Simulation summary

crystal & space group & functional & calculated band gap [eV] \\
\hline
Ag6AsPS8 & Pm & GGA-PBEsol & 0.5 \\